Calculated properties

Sc<sub>3</sub>Si<sub>4</sub>Bi<sub>3</sub> (C2/m, #12) / r²SCAN+rVV10 / atomic volume 23 Å^3/atom